{"formula": "La2SbN", "sg": "#129", "case": "(001) facet, top layer La, then Sb", "xc": "r²SCAN+rVV10", "work function φ [eV]": 3.65}
{"formula": "SrBa2TeO6", "sg": "#148", "case": "O vacancy (VO)", "xc": "HSE06", "remark": "further charges may be stable", "charge-state transition level (+2/0) referenced to the VBM [eV]": 2.57, "charge-state transition level (+2/0) under the CBM [eV]": 2.71}
{"formula": "CaIBr", "sg": "P21/m", "xc": "r²SCAN+rVV10", "IE (monolayer) [eV]": 7.14, "electron affinity of an isolated layer [eV]": 2.57, "layer thickness between outermost atomic planes [Å]": 3.63, "layer-to-layer distance in the crystal [Å]": 6.81, "minimum interatomic separation between neighbouring layers [Å]": 4.13}
{"formula": "CsNiF3", "sg": "R-3m", "case": "(01-12) surface, ending in half a plane of F over Cs", "xc": "r²SCAN+U", "γ_surf [J/m^2]": 0.45}
{"formula": "Cd4Te3Se", "sg": "#25", "case": "F dopant on a Se site (FSe), under the most favorable growth conditions for the defect", "xc": "r²SCAN+rVV10 with HSE06 band edges", "formation energy (EF = Eg/2) [eV]": 1.02}
{"formula": "nickel manganese telluride Ni2MnTe3", "sg": "#11", "xc": "r²SCAN+rVV10", "layer thickness between outermost atomic planes [Å]": 3.63, "layer-to-layer distance in the crystal [Å]": 6.57, "minimum interatomic separation between neighbouring layers [Å]": 3.78}
{"formula": "double perovskite UNiSr2O6", "case": "(001) facet, top layer 2 O, then NiU, from the bulk band edges", "xc": "r²SCAN+U", "ionisation energy [eV]": 4.41}
{"formula": "alpha-quartz silica", "sg": "#154", "case": "Al dopant on a Si site (AlSi)", "xc": "DD-RSH-CAM", "remark": "further charges may be stable", "zero-phonon line for electron capture in charge state 0 [eV]": 7.36, "relaxation energy for electron capture in charge state 0 [eV]": 1.91, "average phonon energy for electron capture in charge state 0 [meV]": 91, "Huang–Rhys factor S (lower bound, electron capture, q = 0)": 20.9, "classical activation energy for non-radiative electron capture by a centre of charge 0 [eV]": 3.89, "peak photon energy emitted if electron capture by the 0 charge state is radiative [eV]": 5.45}
{"formula": "Y5Ge2O12", "sg": "#12", "case": "(100) facet, top layer YGe2O4, then 4 O and, on the other side, top layer 4 O, then 2 Y", "xc": "r2SCAN", "averaged surface energy E_surf [J/m^2]": 1.25, "average tensile surface stress (τ11 + τ22)/2 [N/m]": 2.0}
{"formula": "BeZnGe2N4", "sg": "#82", "case": "N vacancy (VN)", "xc": "r²SCAN with HSE06 band edges", "free-to-bound emission linewidth at 300 K (hole capture in charge state 0) [eV]": 0.48}
{"formula": "rhodium telluride Rh3Te2", "sg": "#63", "case": "(110) facet, top layer a half layer of Te, then Te", "xc": "r2SCAN", "work function φ [eV]": 4.67}
{"formula": "Tb3Cu3Sb4", "sg": "I-43d", "case": "Tb on Cu's site, in the growth that favours it most", "xc": "r²SCAN with HSE06 band edges", "remark": "further charges may be stable", "formation energy in the +2 charge state with the Fermi level at the valence band maximum [eV]": 5.09, "formation energy in the +1 charge state with the Fermi level at the valence band maximum [eV]": 5.59}
{"formula": "La3MoN5", "sg": "I4/mcm", "case": "(112) surface, ending in half a plane of La4N2 over 2 N, from the bulk band edges", "xc": "HSE06", "ionisation energy [eV]": 2.49}
{"formula": "β-gallium oxide", "case": "migration of the Ti interstitial, +2 charge state", "xc": "r2SCAN", "remark": "In r2SCAN a form with the displaced host atom further from the guest, or the host further rearranged, lies up to 0.2 eV below the lowest compact form; In r2SCAN, at the highest saddle, a mostly filled level lies 0.21 eV above the host's conduction edge, so with that method's gap the defect may not hold this charge there; The program warned of excitonic_instability at the lowest form or on the highest hop, so an electronic state may not be the lowest; At the highest saddle the closed shell isn't the lowest electronic state; this method missed its lab check", "[0 0 1] migration barrier [eV]": 1.23}
{"formula": "2H-MoS2", "sg": "P63/mmc", "case": "C on S's site next to W on Mo's site", "xc": "r2SCAN", "charge-state transition level (0/−1) referenced to the VBM [eV]": 0.38}
{"formula": "silver cadmium aluminum selenide AgCd2AlSe4", "sg": "#121", "case": "(001) facet, top layer a half layer of Cd, then 2 Se, from the bulk band edges", "xc": "r²SCAN+rVV10", "electron affinity [eV]": 4.40}
{"formula": "strontium titanate", "sg": "#11", "xc": "r2SCAN", "nearest-neighbour bond length d(Ti–O) [Å]": 1.75, "nearest-neighbour bond length d(Sr–O) [Å]": 2.45}
{"formula": "aluminum arsenide", "case": "O dopant on an As site adjacent to an O dopant on an As site (OAs–OAs)", "xc": "HSE06", "remark": "the host may rearrange around O_As–O_As(0)", "net magnetic moment of the defect with charge 0 [Bohr magnetons]": 0}
{"formula": "C2H6K3O8P", "sg": "#2", "case": "(100) facet, top layer H, then a half layer of O and K", "xc": "r²SCAN+rVV10", "perpendicular relaxation of the outermost hydrogen atoms away from the slab's central plane [Å]": -0.02}
{"formula": "CeCsSiS4", "sg": "#62", "case": "(010) facet, top layer a half layer of S, then CsCeSiS2", "xc": "r²SCAN+rVV10", "vacuum-referenced binding energy of the highest occupied slab state [eV]": 4.36, "half the trace of the surface stress tensor (tensile positive) [N/m]": -0.2}
{"formula": "CdCu2SiSeS3", "sg": "#8", "case": "Cr dopant on a Cu site (CrCu)", "xc": "r²SCAN with HSE06 band edges", "remark": "further charges may be stable", "emission bandwidth at 300 K for electron capture by a center of charge +1 [eV]": 0.23}
{"formula": "6-manganese tetraphosphide", "sg": "#2", "case": "(001) facet, top layer P, then P and Mn", "xc": "r2SCAN", "energy of occupied surface states above the valence band maximum [eV]": 0.20, "depth of empty surface states below the conduction band minimum [eV]": 0.32, "half the trace of the surface stress tensor (tensile positive) [N/m]": 1.0}
{"formula": "Rb2Pt3S4", "sg": "Fmmm", "case": "Pt vacancy, site 8e at 0.25 0.25 0", "xc": "r²SCAN+rVV10 with HSE06 band edges", "remark": "further charges may be stable", "unpaired electron count at charge +1": 1, "unpaired electron count at charge 0": 2, "unpaired electron count at charge -1": 1, "unpaired electron count at charge -2": 0.00}
{"formula": "C7H6NNaO3S2", "sg": "#19", "case": "(012) facet, top layer H, then H, H and NaHOS", "xc": "r²SCAN+rVV10", "γ_surf [J/m^2]": 0.23}